Simulation summary

Task: estimate the rVV10 result for VAsO5 in P4/nmm (remark: doubtful: two programs disagree under rVV10).
Answer: lowest optical phonon at the zone centre (negative if imaginary) -96.73 cm⁻¹